First-principles data

monolayer MoTe2 on Ga(010)
functional: r2SCAN+rVV10 with HSE06 band edges
remark: this method failed a lab check: a barrier's change between two contacts, against spectra
barrier height Φ$_{Bn}$: 0.494 eV
barrier height Φ$_{Bp}$: 0.882 eV

tetragonal TaO$_{2}$ (100) on an orthorhombic RuAs$_{2}$ (010) substrate
functional: r2SCAN+rVV10 with HSE06 band edges
remark: this method failed a lab check: a barrier's change between two metals on one substrate
barrier height Φ$_{Bn}$: -0.03 eV
barrier height Φ$_{Bp}$: 1.03 eV

hexagonal Ti$_{3}$Se$_{4}$ (10-10) on a cubic CdSe (110) substrate
functional: r2SCAN+rVV10 with HSE06 band edges
remark: this method failed a lab check: a barrier's change between two metals on one substrate
barrier height Φ$_{Bn}$: -0.21 eV
barrier height Φ$_{Bp}$: 1.60 eV

Ta$_{2}$C/Cd$_{2}$SeTe (001) Schottky junction
functional: r2SCAN with HSE06 band edges
remark: this method failed its lab check
barrier height Φ$_{Bn}$: -0.03 eV
barrier height Φ$_{Bp}$: 1.13 eV

TiB on β-Ga2O3(100)
functional: r2SCAN with HSE06 band edges
remark: this method failed its lab check
barrier height Φ$_{Bn}$: 0.45 eV
barrier height Φ$_{Bp}$: 3.74 eV

rhombohedral Bi (01-12) on a rhombohedral ScAlCO (01-12) substrate
functional: r2SCAN+rVV10 with HSE06 band edges
remark: this method failed a lab check: a barrier's change between two metals on one substrate
barrier height Φ$_{Bn}$: 0.54 eV
barrier height Φ$_{Bp}$: 0.62 eV

Sc3FeC4 on 3C-SiC(001)
functional: r2SCAN with HSE06 band edges
remark: this method failed its lab check
barrier height Φ$_{Bn}$: 0.18 eV
barrier height Φ$_{Bp}$: 2.04 eV

Nb on CdZnTe2(001)
functional: r2SCAN with HSE06 band edges
remark: this method failed a lab check: a barrier's change between two contacts on one III–V crystal; this method failed a lab check: a barrier's change between two nitrides or other such compounds on Si or Ge
barrier height Φ$_{Bn}$: 0.71 eV
barrier height Φ$_{Bp}$: 0.77 eV

orthorhombic ZrSi (010) on a tetragonal Si$_{3}$Ge (110) [diamond structure (100)] substrate
functional: r2SCAN+rVV10 with HSE06 band edges
remark: this method failed a lab check: a barrier's change between two metals on one substrate
barrier height Φ$_{Bn}$: 0.68 eV
barrier height Φ$_{Bp}$: 0.14 eV

orthorhombic Cu$_{3}$Sn (100) on a SnSe (100) [Pnma] substrate
functional: r2SCAN+rVV10 with HSE06 band edges
remark: this method failed a lab check: a barrier's change between two metals on one substrate
barrier height Φ$_{Bn}$: 0.56 eV
barrier height Φ$_{Bp}$: 0.42 eV

cubic TmAu (110) on a cubic BAs (110) substrate
functional: r2SCAN+rVV10 with HSE06 band edges
remark: this method failed a lab check: a barrier's change between two metals on one substrate; 4f levels left out
barrier height Φ$_{Bn}$: 1.54 eV
barrier height Φ$_{Bp}$: 0.22 eV

cubic BaNbO$_{3}$ (110) on an orthorhombic LaFeO$_{3}$ (100) substrate
functional: r2SCAN+rVV10 with HSE06 band edges
remark: this method failed a lab check: a barrier's change between two metals on one substrate
barrier height Φ$_{Bn}$: 0.92 eV
barrier height Φ$_{Bp}$: 2.74 eV